Within LAK on r2SCAN geometries, an O atom (neighbours Ga at 1.94 Å (which has 5 O), Ga at 1.99 Å (5 O), Zn at 2.06 Å (4 O), In at 2.22 Å (6 O); H at 2.24 Å; 2.24 Å from the defect) at interstitial H (charge 0; as H on metal; nearest metals In at 2.0 Å, Ga at 2.1 Å, Ga at 2.7 Å, Ga at 2.7 Å and In at 2.8 Å) in amorphous InGaZnO4 generated with a cooling rate of 3 K/ps (remark: a learned potential made the glass; the structure isn't a minimum in HSE06; this form is never the stable one in HSE06) is found to have an isotropic component of the ¹⁷O hyperfine tensor of -20.6 MHz, an oxygen-17 principal hyperfine parameter A of smallest magnitude of -5.9 MHz, an intermediate-magnitude principal value of the ¹⁷O hyperfine tensor of -5.9 MHz and a ¹⁷O hyperfine coupling Azz (largest-magnitude principal value) of -50.1 MHz.